Calculated properties

crystal  space group  method  averaged LO-phonon energy ELO [meV]
SrCa3Ge2  Pmc21  DFT (r2SCAN)  21
orthorhombic DySBr  Pmmn  r2SCAN+rVV10 and r2SCAN  29
orthorhombic Y2S3  Pnma  DFT (r2SCAN)  40
rhombohedral Sr3MgPtO6  R-3c  DFT (r2SCAN)  52
orthorhombic CaMg2CrN4  Pmn21  DFT (r2SCAN)  76
cubic CaO  Pm-3m  DFT (r2SCAN)  67
zircon-type ScVO4  I41/amd  DFT (r2SCAN)  72
tetragonal BeGeAs2  I-42d  DFT (r2SCAN)  36
chalcopyrite ZnSnN2  I-42d  DFT (r2SCAN)  73
tetragonal Cd4BeTe5  I-4  r2SCAN+rVV10 and r2SCAN  22
C12H6Li2O4  P21/c  r2SCAN+rVV10 and r2SCAN  69
In4AsP3  P-43m  r2SCAN+rVV10 and r2SCAN  39